Computed values

Within DFT-PBEsol, bcc Mo symmetric tilt Σ9 (114)/[1-10] GB with Pd solute (one solute atom per 0.84 nm²) (remark: the same calculation in r2SCAN missed its lab check) is found to have a min E_seg vs. substitutional solute in bulk Mo (E_seg < 0: segregation favored) of -1.04 eV.